Simulation summary

With DFT-r2SCAN, we obtain for ruthenium solute at the Σ11[11̄0](332) symmetrical tilt grain boundary in face-centered cubic copper (one impurity atom per 1.20 nm²) (remark: not checked against measurements) a free-surface segregation energy from a substitutional site in bulk Cu (negative if bound) (solute at its most stable site on either fracture surface) of 0.04 eV.